Computed values

monoclinic Mn<sub>4</sub>Fe<sub>4</sub>PdPtNi<sub>2</sub> in Cm was studied in GGA-PBEsol (remark: doubtful), where its formation energy per atom equals -0.02 eV per atom. Within GGA-PBEsol, thiospinel FeRh<sub>2</sub>S<sub>4</sub> is found to have a formation energy per atom of -0.53 eV per atom. cubic TiV<sub>2</sub>Ru in F-43m was studied in vdW-DF-cx (remark: doubtful: it includes the strain energy of another functional's geometry), where its formation energy per atom equals -0.28 eV per atom. hexagonal CsScS<sub>2</sub> in P6<sub>3</sub>/mmc was studied in PET-OMAD-S (machine-learned potential), where its formation energy per atom equals -1.78 eV per atom. Within SCAN+rVV10, monoclinic IrSb<sub>2</sub> in P2<sub>1</sub>/c (remark: doubtful: it includes the strain energy of another functional's geometry) is found to have a formation energy per atom of -0.45 eV per atom. monoclinic HgAl<sub>3</sub>GaSb<sub>4</sub>Te in Pm was studied in SevenNet-l3i5 (machine-learned potential), where its formation energy per atom equals -0.17 eV per atom. tetragonal HfRuPtSi<sub>2</sub> in I-4m2 was studied in PET-OMat-S (machine-learned potential), where its formation energy per atom equals -0.78 eV per atom. monoclinic SiGe<sub>5</sub>C<sub>4</sub> in Cm was studied in PET-OMat-S (machine-learned potential), where its formation energy per atom equals 0.37 eV per atom. Within PET-OMAD-S (machine-learned potential), monoclinic Cd<sub>3</sub>HgBeSTe<sub>4</sub> in Pm is found to have a formation energy per atom of -0.30 eV per atom. Within GGA-PBEsol, SrCuSn2 in Cmcm is found to have a formation energy per atom of -0.47 eV per atom. Within r²SCAN+SOC, orthorhombic TiIn<sub>2</sub> in Cmmm is found to have a formation energy per atom of -0.17 eV per atom. Within PET-OMAD-S (machine-learned potential), orthorhombic Sn<sub>3</sub>Ge<sub>5</sub>C<sub>2</sub> in Imm2 is found to have a formation energy per atom of 0.51 eV per atom. trigonal CoAgAl<sub>2</sub> in P-3m1 was studied in GGA-PBEsol, where its formation energy per atom equals -0.22 eV per atom. NbCrMo in Imma was studied in HSE, where its formation energy per atom equals 0.42 eV per atom. monoclinic Ta<sub>3</sub>Nb<sub>3</sub>Ga<sub>2</sub>N<sub>2</sub> in Cm was studied in GGA-PBEsol, where its formation energy per atom equals -0.78 eV per atom. hexagonal MgSc<sub>2</sub>N in P6<sub>3</sub>/mmc was studied in PET-OMat-S (machine-learned potential), where its formation energy per atom equals -0.99 eV per atom. Within rMS-RPBEl, a free-standing 2D crystal of rhombohedral InGe<sub>6</sub>Te<sub>8</sub> in R-3 (1-layer) (remark: doubtful: it includes the strain energy of another functional's geometry) is found to have a formation energy per atom of -0.04 eV per atom. Within HSE, monoclinic Cu<sub>2</sub>HfSe<sub>2</sub>Te in C2/m is found to have a formation energy per atom of -0.83 eV per atom. Zr2Hf4SeS in Amm2 was studied in HSE, where its formation energy per atom equals -0.76 eV per atom. Ga2NP in Pmc21 was studied in GGA-PBEsol, where its formation energy per atom equals -0.33 eV per atom. Within HSE, ZnIn2Se2S2 in Cmm2 is found to have a formation energy per atom of -0.74 eV per atom. orthorhombic PbFe<sub>2</sub>SnO<sub>6</sub> in Pmn2<sub>1</sub> was studied in r²SCAN (remark: not the ground state; doubtful: it includes the strain energy of another functional's geometry), where its formation energy per atom equals -1.46 eV per atom. Within GGA-PBEsol, orthorhombic Mg<sub>2</sub>ZnS<sub>2</sub>Te in Cmc2<sub>1</sub> is found to have a formation energy per atom of -1.02 eV per atom. Within MACE-MPA-0 (machine-learned potential), monoclinic Ca<sub>3</sub>Zn<sub>2</sub>Si<sub>4</sub> in C2/m is found to have a formation energy per atom of -0.44 eV per atom. orthorhombic Cd<sub>4</sub>HgS<sub>4</sub>Te in Imm2 was studied in GGA-PBEsol, where its formation energy per atom equals -0.48 eV per atom. YSc2GaO in Cmcm was studied in GGA-PBEsol, where its formation energy per atom equals -1.54 eV per atom. Within r²SCAN+rVV10, orthorhombic Al<sub>5</sub>P<sub>3</sub>Sb<sub>2</sub> in Imm2 (remark: doubtful: it includes the strain energy of another functional's geometry) is found to have a formation energy per atom of -0.47 eV per atom. Within r²SCAN, monoclinic Pd<sub>6</sub>Cu<sub>6</sub>In<sub>2</sub>Sn in C2/m is found to have a formation energy per atom of -0.26 eV per atom. Within SCAN+rVV10, Sc4Pd4SnPb in P4/m (remark: doubtful: it includes the strain energy of another functional's geometry) is found to have a formation energy per atom of -0.96 eV per atom. Within SOGGA, rhombohedral Ru<sub>2</sub>Ir<sub>2</sub>CuAl<sub>3</sub> in R-3m (remark: doubtful: it includes the strain energy of another functional's geometry) is found to have a formation energy per atom of -0.51 eV per atom. tetragonal Mg<sub>2</sub>HfZn<sub>3</sub> in P4/mmm was studied in r²SCAN, where its formation energy per atom equals -0.14 eV per atom. Pt2PdB in Cmcm was studied in MACE-MPA-0 (machine-learned potential), where its formation energy per atom equals -0.24 eV per atom.